Simulation summary

r²SCAN+rVV10 predicts that the reaction [C2H2N3]* + MoCl5 → Cl* + [C2H2N3]MoCl4 at a full inhibitor layer of 1,2,4-triazole (bound by triazole + NH2* → C2H2N3* + NH3; 3.4 per nm²), less one molecule per cell, on amorphous Si3N4 with 4.3 NH2 and 4.3 NH per nm² (1.16 nm² cell) (remark: not checked against measurements; its edge-sharing tetrahedra may be unusually reactive; one patch of a glass that a learned potential made; the slab has a lower form) has a transition-state level, with the zero of energy at the separated reactants of 0.40 eV, an activation barrier from the adsorbed state of 2.02 eV, a reaction energy from the separated reactants to the adsorbed products of -0.52 eV and an overall energy change of reaction from isolated reactants to isolated products of 0.23 eV.
r2SCAN predicts that a Ga atom (bonded to 4 O and 1 H; to 4 O without the defect; 1.86 Å from the defect) at interstitial H (charge -1; as H on metal; nearest metals Ga at 1.5 Å, Ga at 1.9 Å, Ga at 2.9 Å, Ga at 3.2 Å and Ga at 3.3 Å) in glassy Ga2O3 (remark: such values missed their lab check; a learned potential made the glass; usually not the lowest form at this charge) has a NQCC C_Q for Ga-71 of -30.5 MHz and a η_Q of 0.59.
HSE06 gives the W interstitial in monoclinic hafnium(IV) oxide (charge -3, spin 1/2, about C1 symmetry, nucleus: W with 4 O at 2.09 to 2.23 Å and 6 Hf at 2.57 to 2.75 Å, part of the defect and with the most spin) (remark: transition-metal guests' couplings missed their lab check; this charge is never the stable one; the orbital term is left out, and may be large; the isotropic part lacks core polarization; in a test radical the isotropic part was over 25% off the all-electron value) a ¹⁸³W anisotropic HFCC (A∥ − A_iso)/2 of 23.8 MHz.
r²SCAN molecular dynamics gives the recoil ejection of Si(OH) from the surface of Si(100)-(2×1), with one OH and one H on each dimer, and every OH on the same side of the row (kick along the outward normal to the group Si(OH) as a whole, which has 3 Si-Si bonds to the surface and whose Si lies 2.04 Å below the highest atom, 1.18 nm² cell at 0 K, one trajectory after a recoil of 8.674 eV) a Si(OH) height at 101.46 fs relative to its initial position of 3.52 Å and a Si(OH) height at 127.64 fs relative to its initial position of 4.01 Å.
LAK ΔSCF on r²SCAN geometries gives a Ga atom (with a share of the trapped electrons; neighbours O at 1.83, 1.92 and 2.01 Å; nearest metal Ga at 2.55 Å; 2.94 Å from the defect) at interstitial H (charge -1; as a hydroxyl; nearest metals Ga at 2.5 Å, Ga at 2.6 Å, Ga at 2.9 Å, Ga at 3.0 Å and Zn at 3.2 Å) in amorphous InGaZnO_x (In/Ga/Zn molar ratio 1/2/1) (remark: not checked against measurements; a learned potential made the glass; metals trap two of the electrons, and in HSE06 such forms are almost never as stable as charge +1; without the cell's charged background, about 0.2 eV higher per unit of positive charge) a core-electron binding energy shift ΔCEBE of Ga 2p from the Ga mean in the defect-free film of -0.48 eV.
PBEsol gives Ti replacing Mo at the (112)[1-10] STGB in C11b MoSi2 (0.82 nm² per solute atom) (remark: not checked against measurements) a Rice-Wang strengthening energy per solute atom (positive = strengthening, negative = embrittling), solute in its most stable site on either fracture surface of 0.12 eV.
ωB97M-V/SMD//B3LYP-D4 predicts that the aqueous reaction Si(NHSiH3)(OSiH3)(OH)-OSiH3 + H2O (Si-O bond cleavage, silicon oxynitride cluster model) (microsolvated by 3 additional waters, in pure water, associative channel) (remark: this method missed its lab check) has a gas-phase electronic energy component of the Gibbs free energy of activation at 25 °C of 13.3 kJ mol⁻¹, a ΔΔG‡_solv (continuum model, 25 °C) of -3.9 kJ mol⁻¹, a zero-point component ΔE_ZPE of the Gibbs activation energy at 25 °C of 16.6 kJ mol⁻¹, a thermal enthalpy correction to ΔG‡ (excluding ZPE) at 25 °C of -7.9 kJ mol⁻¹ and a −TΔS‡ at 25 °C of 64.5 kJ mol⁻¹.
harmonic transition-state theory on r²SCAN+rVV10//rev-vdW-DF2 gives the reaction Ir(hfac)(CO)2* → Ir(hfac)(CO)* + CO* on Ir(211) (hfac: hexafluoroacetylacetonate) (remark: the same calculation in rev-vdW-DF2 missed its lab check on barriers) a log10 of the rate constant of the forward reaction in s⁻¹ at 200 °C of 12.8, a log10 of the rate constant of the forward reaction in s⁻¹ at 300 °C of 12.8, a log10 of the rate constant of the forward reaction in s⁻¹ at 400 °C of 12.8, a log10 of the reverse rate constant in s⁻¹ at 300 °C, per site at unit coverages of 5.1 and a log10 of the reactive sticking probability at 300 °C of 0.0.
rev-vdW-DF2 predicts that an ordered monolayer of the alcohol C18H38O (R-OH → RO* + H*, R = octadecyl, H* on a surface anion) on bare (001)-oriented monoclinic WO3 surface (molecules packed at 3.69 per nm², 2 to a cell) (remark: this kind of calculation missed its lab check; such changes were mostly too negative; protons moved, so the layer isn't quite the equation's product) has a ΔΦ (vacuum level shift, no band bending) of -1.80 eV.
PBEsol + non-self-consistent spin-orbit coupling on rescaled r²SCAN geometries predicts that an isolated 0.64 nm thick (110) slab of AlIr (Pm-3m) (3 layers of atoms, upper face decorated with ordered hydrogen adatoms at an areal density of 7.9 nm⁻²) has an electronic density of states D(E_F) per atom of the conducting material of 0.523 states/(eV atom).
PBEsol ΔSCF on r²SCAN+rVV10 geometries predicts that a C atom (in C2F3O; bonded to O and C, and to Co of the surface) of reacted CF3COOH (split into OH (on Co and Si) and C2F3O (on Co and Si)) on bare CoSi2(111), ending in a Si-Co-Si trilayer (coverage 0.91 per nm²) (remark: its lab check passed, but had no case like this; other products may be lower) has a C 1s binding energy (referenced to the Fermi level, calibrated to one measured line) of 285.17 eV.
LAK on r²SCAN geometries gives an In atom (with a share of the trapped electrons; neighbours O at 2.16, 2.22, 2.23 and 2.34 Å; nearest metal Zn at 2.61 Å; 1.88 Å from the defect) at an O vacancy holding one H (charge -1; as H on metal; the missing O was bonded to 2 In and 1 Ga; nearest metals Zn at 1.5 Å, In at 1.9 Å, Zn at 2.1 Å, Zn at 2.6 Å and Ga at 3.0 Å) in InGaZnO4 (amorphous, quench rate = 270 K/ps) (remark: such values missed their lab check, which had only other elements; a learned potential made the glass; metals trap two of the electrons, and in HSE06 such forms are almost never as stable as charge +1; includes a lasting rearrangement of the glass) an indium-115 quadrupolar coupling C_Q of -391 MHz and a η_Q of 0.47.
transition-state theory on optB88-vdW//r²SCAN+rVV10 predicts that the reaction C4H9S* + H2 → BuSH + H* at a full inhibitor layer of butanethiol (bound by BuSH + OH* → C4H9S* + H2O; 5.6 per nm²) on Cu native-oxide surrogate, Cu2O(100) with 5.6 bridging OH per square nanometer (1.43 nm² slab cell, gas phase at 10 Pa) (remark: r2SCAN+rVV10 missed its lab check on layers' densities and losses; a higher saddle may lie on the way) has a log10 of the net rate per site in s⁻¹ at 150 °C, ignoring competing reactions of -18.0, a log10 of the net rate per site in s⁻¹ at 250 °C, ignoring competing reactions of -14.0, a log10 of the net rate per site in s⁻¹ at 350 °C, ignoring competing reactions of -11.2 and a log10 of the net rate per site in s⁻¹ at 450 °C, ignoring competing reactions of -9.2.
PBEsol ΔSCF on r²SCAN+rVV10 geometries predicts that a Hf atom (in Cl2Hf; bonded to 2 Cl, and to N of the surface) of the adsorbed product of the step HfCl3* → HfCl2* + Cl* (earlier: HfCl4 dissociates at its bond to Cl) on TiN(100) (clean surface) (surface concentration Γ = 0.86 nm⁻²) (remark: its lab check passed, but had no case like this; its calibration, in a metal, may not carry over; the product may have lower forms; less sure for a transition metal in a compound) has a Hf 4f7/2 binding energy (referenced to the Fermi level, calibrated to one measured line) of 15.04 eV.
r²SCAN + a Boltzmann size-effect model gives L12 Rh3Ta (Pm-3m) (single-crystalline, specularity parameter p = 0, average over crystal orientations) (remark: not checked against measurements; its bulk resistivity comes from a calculation that missed its lab check) a resistivity of a 5 nm wide square wire at 295 K of 28.2 μΩ-cm, a resistivity of a 10 nm wide square wire at 295 K of 18.4 μΩ-cm, a resistivity of a 20 nm wide square wire at 295 K of 13.3 μΩ-cm and a resistivity of a 50 nm wide square wire at 295 K of 10.2 μΩ-cm.
r²SCAN-D4//ωB97X-D3(BJ) gives the gas-phase dissociative ionization e⁻ + BMe2(OSiH3) → BMe2 + SiH3O⁺ (rearranged) + 2 e⁻ (remark: not checked against measurements) a thermochemical threshold at 0 K of 12.47 eV.